DFT results

Compound, Symmetry, Method, Result
Fe3Ni2Pd3, Pmmm, r²SCAN, states at the Fermi level per eV per atom of its element (Fe 3d) 0.58; states at the Fermi level per eV per atom of its element (Ni 3d) 0.49; states at the Fermi level per eV per atom of its element (Pd 4d) 0.22
ZrFe3Si2, C2/m, r²SCAN, net magnetic moment 0.00 μB/atom
In₂ZnAu, "Amm2, orthorhombic", r²SCAN, mean Bader charge (Au) -0.97 e; mean Bader charge (Zn) 0.02 e; mean Bader charge (In) 0.48 e
PdNi₃Zr₂HfAs₄, "Pm, monoclinic", r²SCAN, "electrons per atom (filled shells, Hf 5d) 3.2; band centre from the Fermi level (filled shells, Hf 5d) -3.23 eV; electrons per atom (filled shells, Zr 4d) 3.1; band centre from the Fermi level (filled shells, Zr 4d) -3.02 eV; electrons per atom (filled shells, Ni 3d) 8.9; band centre from the Fermi level (filled shells, Ni 3d) -2.13 eV"
PbMgCo2F8, P2/m, r²SCAN+U, nearest neighbours (Mg–F) 1.98 Å; nearest neighbours (Co–F) 2.00 Å; nearest neighbours (Pb–F) 2.37 Å
MoCu₃Te₄, "P-43m, cubic", r²SCAN+rVV10, site moments (Mo) 0.78 μB
Tl3CeU2Te6, C2/m, r²SCAN+rVV10, formation energy -0.97 eV/atom
Y3Mg, P4/mmm, r²SCAN, reflectance (450 nm) 52 %; reflectance (550 nm) 52 %; reflectance (633 nm) 52 %; reflectance (650 nm) 51 %
Ba2Au5Zn5, Pmmm, r²SCAN, states at Fermi level with spin-orbit coupling 0.40 per eV per atom
Co3Pt, Imm2, r²SCAN, elastic constant (C44) 88.5 GPa; elastic constant (C55) 99.0 GPa; elastic constant (C66) 100 GPa
ordered FrI₀.₂₅Cl₀.₇₅, "Cmmm, orthorhombic", HSE, calculated least direct gap 4.77 eV; calculated band gap with spin-orbit coupling 4.47 eV; calculated least direct gap with spin-orbit coupling 4.47 eV
VPO4·H2O, C2/c, r²SCAN+U, mean spins with what they induce (V) 2 μB